LAK on r2SCAN geometries gives a Ga atom (bonded to 4 O; 3.88 Å from the defect) at interstitial H (charge -1; as H on metal; nearest metals Ga at 1.6 Å, In at 2.3 Å, In at 2.9 Å, In at 3.5 Å and In at 3.6 Å) in amorphous In-Ga oxide (In:Ga = 2:1) (remark: such values missed their lab check; a learned potential made the glass; usually not the lowest form at this charge; includes a lasting rearrangement of the glass; the sign means little, as η is near 1) a quadrupole coupling C_Q of ⁷¹Ga of -33.2 MHz.